Compound	Space group	Case	Theory	Remark	Result
ordered In0.25Ga0.25Al0.5P	Amm2	indium-site titanium (Ti_In), sublattice concentration 1/4	HLE16	-	total spin magnetic moment of the cell 0.998 Bohr magnetons; largest atomic spin magnetic moment 1.160 Bohr magnetons
scheelite-type LuVO4	I41/a	Sr substituting for V, 1 in 8	PBEsol+SOC	-	total spin magnetic moment of the cell 2.988 Bohr magnetons; largest atomic spin magnetic moment 0.384 Bohr magnetons; maximum on-site orbital magnetic moment (absolute value) 0.017 Bohr magnetons
ordered Cd1.5Zn0.5SnO4	Pm	neutral zinc-on-tin antisite (Zn_Sn) (site 2 of 2), periodic cell with 28 atoms	r2SCAN+D3(BJ)	-	total spin magnetic moment of the cell 2 Bohr magnetons; largest atomic spin magnetic moment 0.299 Bohr magnetons
ordered W0.25Mo0.75S0.25Se1.75	P3m1	molybdenum-site vanadium (site 1 of 3), sublattice concentration 1/12	HSE06	doubtful: the moment doesn't fit the electron count, so bands are partly filled on this k-mesh	total spin magnetic moment of the cell 0.500 Bohr magnetons; largest atomic spin magnetic moment 1.095 Bohr magnetons
In2AlP2As	P3m1	Cd substituting for In (site 1 of 4), 1 in 16	r2SCAN	doubtful: the moment doesn't fit the electron count, so bands are partly filled on this k-mesh	total spin magnetic moment of the cell 0.555 Bohr magnetons; largest atomic spin magnetic moment 0.069 Bohr magnetons
LiNbO3-type zinc metagermanate	-	germanium-site rhenium (Re_Ge), sublattice concentration 1/8	PBEsol	-	total spin magnetic moment of the cell 2.926 Bohr magnetons
Sr2AlBiO6	P21/c	neutral Bi vacancy, 40-atom cell	N12	-	total spin magnetic moment of the cell 5.002 Bohr magnetons; largest atomic spin magnetic moment 0.613 Bohr magnetons
Bi1 Br6 In1 Tl2	R3	thallium-site cadmium (Cd_Tl) (site 2 of 2), sublattice concentration 1/8	r2SCAN	-	total spin magnetic moment of the cell 1 Bohr magnetons; largest atomic spin magnetic moment 0.438 Bohr magnetons